Computed values

Ag1 Ba1 Ga2 Zn1 (space group I-4m2) | rMS-RPBEl | average DOS within approximately ±0.2 eV of the Fermi level 0.542 states/eV per atom
Sb2 V1 (space group I4/mcm), -3% biaxial strain in the (110) plane | r2SCAN+D3(BJ) | average DOS within approximately ±0.2 eV of the Fermi level 0.642 states/eV per atom | E_strain 29.80 meV atom⁻¹ | direction-averaged in-plane stress σip (positive for tension) -8.633 GPa
Ag2 Ba1 Mg1 Si1 (space group I-4m2) | AM05 | average DOS within approximately ±0.2 eV of the Fermi level 0.411 states/eV per atom
C2 Ge1 V4 Zn1 (space group P-6m2) | TM | average DOS within approximately ±0.2 eV of the Fermi level 0.592 states/eV per atom
Ag1 Ni1 Ru1 Ta1 (space group Pmmm) | WC | average DOS within approximately ±0.2 eV of the Fermi level 0.221 states/eV per atom | ⟨vF⟩ 3.680 10⁵ m/s
Ba2 O6 Sb1 Zn1 (space group Fm-3m) | PBEsol | average DOS within approximately ±0.2 eV of the Fermi level 0.952 states/eV per atom | shear modulus (VRH average) 39.84 GPa | VRH-averaged elastic modulus E 107.0 GPa | single-crystal elastic constant C11 143.9 GPa | single-crystal elastic constant C12 98.45 GPa | single-crystal elastic constant C44 58.02 GPa
Co1 N1 Pd1 Pt2 (space group P4/mmm), on the lattice of CoPdNi2N | HSE06 | average DOS within approximately ±0.2 eV of the Fermi level 0.370 states/eV per atom | spin polarization near the Fermi level -44.37 % | maximum local spin moment 2.255 μB
Hf1 Se2 Ta1 Te2 (space group P-3m1) | WC | average DOS within approximately ±0.2 eV of the Fermi level 0.466 states/eV per atom
Ag2 Cu1 Si1 Te4 (space group I-42m), +3% uniaxial strain along [001], other dimensions held | r2SCAN-L | average DOS within approximately ±0.2 eV of the Fermi level 0.528 states/eV per atom
MnPd2Pb (space group Fm-3m), -1.2% biaxial strain in the (001) plane | TM | average DOS within approximately ±0.2 eV of the Fermi level 0.459 states/eV per atom | ⟨vF⟩ 6.661 10⁵ m/s | spin polarization near the Fermi level -9.03 % | maximum local spin moment 3.992 μB | E_strain 0.143 meV atom⁻¹ | direction-averaged in-plane stress σip (positive for tension) -0.212 GPa
VTaNb (space group P3m1), on the lattice of TiTaNb | HSE06 | average DOS within approximately ±0.2 eV of the Fermi level 1.231 states/eV per atom | ⟨vF⟩ 3.290 10⁵ m/s
Al2 N1 Ti6 (space group P-3m1) | PBEsol | average DOS within approximately ±0.2 eV of the Fermi level 1.076 states/eV per atom | shear modulus (VRH average) 32.25 GPa | VRH-averaged elastic modulus E 89.61 GPa | single-crystal elastic constant C11 201.6 GPa | single-crystal elastic constant C12 122.5 GPa | single-crystal elastic constant C13 72.73 GPa
C1 La2 P3 (space group Imm2), on the lattice of La2B3C | MS0 | average DOS within approximately ±0.2 eV of the Fermi level 0.431 states/eV per atom
C54-TiSi2, -1.6% biaxial strain in the (100) plane | HSE06 | average DOS within approximately ±0.2 eV of the Fermi level 0.268 states/eV per atom
Au2 La1 Ti1 Zn1 (space group I-4m2) | LDA | average DOS within approximately ±0.2 eV of the Fermi level 0.968 states/eV per atom
MnTlSn (space group I4mm) | r2SCAN+SOC | average DOS within approximately ±0.2 eV of the Fermi level 0.578 states/eV per atom | maximum local spin moment 3.913 μB | max. abs. orbital moment on a single atom 0.008 μB
Al1 Fe1 Rh2 (space group P4/mmm) | v2-sregTM | average DOS within approximately ±0.2 eV of the Fermi level 0.514 states/eV per atom | ⟨vF⟩ 2.880 10⁵ m/s | spin polarization near the Fermi level -66.01 % | maximum local spin moment 3.141 μB
Ni3 W1 (space group P63/mmc) | AM05 | average DOS within approximately ±0.2 eV of the Fermi level 0.947 states/eV per atom | relative energy vs. the I4/mmm polymorph 45.85 meV atom⁻¹
TiRuRhMg (space group F-43m) | r2SCAN-L | average DOS within approximately ±0.2 eV of the Fermi level 0.629 states/eV per atom | ⟨vF⟩ 4.766 10⁵ m/s
Ta4 Ti3 (space group P6/mmm) | r²SCAN | average DOS within approximately ±0.2 eV of the Fermi level 1.571 states/eV per atom
Mg3 Ru1 Zr2 (space group P4/mmm) | optB88-vdW | average DOS within approximately ±0.2 eV of the Fermi level 0.951 states/eV per atom
Mg3Sc4Zr (space group P4/mmm) | rVV10 | average DOS within approximately ±0.2 eV of the Fermi level 1.226 states/eV per atom
Al1 V2 (space group Cmcm), at 9 GPa | r2SCAN+D3(BJ)-ATM | average DOS within approximately ±0.2 eV of the Fermi level 0.785 states/eV per atom
Mg2 Ru1 Sn1 (space group P63/mmc) | r²SCAN | average DOS within approximately ±0.2 eV of the Fermi level 0.565 states/eV per atom
Ba2 O4 Ta1 (space group I4/mmm), at 2 GPa | optB88-vdW | average DOS within approximately ±0.2 eV of the Fermi level 0.332 states/eV per atom
C1 Nb2 Si1 (space group P63/mmc) | MS0 | average DOS within approximately ±0.2 eV of the Fermi level 0.324 states/eV per atom
HfNb2TaC4 (space group Pmm2) | HSE06 | average DOS within approximately ±0.2 eV of the Fermi level 0.261 states/eV per atom
In1 Mg1 Zr2 (space group P4/mmm), on the lattice of Zr2InAl | BLYP | average DOS within approximately ±0.2 eV of the Fermi level 0.935 states/eV per atom | ⟨vF⟩ 3.026 10⁵ m/s
Al4 Cu1 Ir2 (space group R-3m), +2.25% shear strain between [1-100] and [11-20] | HISS | average DOS within approximately ±0.2 eV of the Fermi level 0.153 states/eV per atom | E_strain 2.293 meV atom⁻¹ | shear stress component 2.196 GPa
Ag1 Ta1 Zr1 (space group P4/nmm) | HSE06 | average DOS within approximately ±0.2 eV of the Fermi level 0.737 states/eV per atom
Pd2 Ta5 (space group I4/mmm), +1.6% biaxial strain in the (001) plane | r²SCAN | average DOS within approximately ±0.2 eV of the Fermi level 0.837 states/eV per atom | E_strain 7.120 meV atom⁻¹ | direction-averaged in-plane stress σip (positive for tension) 3.873 GPa
Ag1 Cu4 Nb1 (space group F-43m) | PBEsol | average DOS within approximately ±0.2 eV of the Fermi level 0.472 states/eV per atom